crystal  system  theory  remark  result
OH-terminated α-cristobalite SiO₂(101) bearing 4.9 single Si–OH groups per square nanometer  C atom (in a molecule with no bond to the surface; bonded to 3 H and C) of intact adsorbed BuNH2, adsorbed at an areal density of 0.61/nm²  PBEsol ΔSCF on r2SCAN+rVV10 geometries  its lab check passed, but had no case like this  core-level C 1s binding energy (from the vacuum level of the adsorbate-free surface, calibrated to one measured line) 290.24 eV
O(2×2)/Ru(0001) surface with hcp-site O at 1/4 ML coverage  C atom (bonded to 2 O and C) of intact adsorbed EtCOOH, adsorbed at an areal density of 0.99/nm²  r2SCAN ΔSCF on r2SCAN+rVV10 geometries  its lab check passed, but had no case like this  core-level C 1s binding energy (from the Fermi level, calibrated to one measured line) 287.59 eV